According to HISS, blue gold (AuIn2) (+1.5% uniaxial strain along [111], other dimensions held) has a density of states within about 0.2 eV of the Fermi level of 0.298 states/eV per atom and a mean Fermi velocity of 14.22 10⁵ m/s.
At the mTASK level, RuCo3Ni3 (R3m) (+2.25% biaxial strain in the (0001) plane) (remark: doubtful: the average over energy may be far from the value at the Fermi level itself, and can even change the other way) shows a density of states within about 0.2 eV of the Fermi level of 1.065 states/eV per atom.
According to r²SCAN+D3(BJ), Hf2TiSe4Te2 (C2/m) has a density of states within about 0.2 eV of the Fermi level of 0.224 states/eV per atom.
At the PBEsol level, MnNi5Al4 (P4/mmm) shows a density of states within about 0.2 eV of the Fermi level of 0.501 states/eV per atom, a spin polarisation near the Fermi level of -13.31 % and a largest spin moment on one atom of 3.408 μB.
According to BEEF-vdW, Sr2Cu3O5 (Immm) has a density of states within about 0.2 eV of the Fermi level of 0.462 states/eV per atom.
At the HSE03 level, CeLi2In (P4/mmm) shows a density of states within about 0.2 eV of the Fermi level of 0.537 states/eV per atom and a mean Fermi velocity of 5.014 10⁵ m/s.
According to mBEEF, V2NbSe4Te2 (P-6m2) has a density of states within about 0.2 eV of the Fermi level of 0.385 states/eV per atom, a spin polarisation near the Fermi level of 37.14 % and a largest spin moment on one atom of 1.400 μB.
According to revTPSS, BaIrIn2 (Cmcm) (at 3 GPa) has a density of states within about 0.2 eV of the Fermi level of 0.460 states/eV per atom.